First-principles data

We ran RPA@PBEsol on CoNi (space group P4/nmm, no. 129) (remark: doubtful: it includes the strain energy of another functional's geometry) and found that its E$_{form}$ is -0.03 eV/atom. We ran HSE06+BSE on C$_6$H$_{16}$O$_4$P$_2$ (space group P-1, no. 2) (at 2 GPa) and found that its binding energy of the first direct exciton is 0.806 eV, its lowest bright exciton energy is 4.545 eV and its refractive index at λ = 589 nm from the Bethe–Salpeter equation is 1.867.